First-principles data

DFT-r2SCAN predicts that an O atom (bonded to 1 In and 3 Zn; 2.86 Å from the defect) at interstitial H (charge +1; as a hydroxyl; nearest metals Zn at 2.5 Å, Zn at 2.5 Å, In at 2.8 Å, In at 2.9 Å and In at 3.1 Å) in In-Zn-O in the amorphous phase (In:Zn at. ratio 1:1) (remark: not checked against measurements; a learned potential made the glass; without the cell's charged background, about 0.2 eV higher per unit of positive charge; with the core hole its sign may differ) has an initial-state contribution to the O 1s binding energy shift from the average over O atoms in the defect-free film of 0.61 eV and an initial-state contribution to the O 1s binding energy shift, referenced to the same atom with no defect present of 0.01 eV.